{"formula": "Nb2CoNiSi2", "sg": "R-3m", "case": "on the lattice of W2CoNiSi2", "xc": "AM05", "density of states N(E) averaged over approximately E_F ± 0.2 eV [states/eV per atom]": 0.895}
{"formula": "MnCoPt2", "sg": "Pmmm", "case": "-3.6% uniaxial strain along [100], other dimensions held", "xc": "GGA-PBEsol", "net magnetization [Bohr magnetons per atom]": 0.00}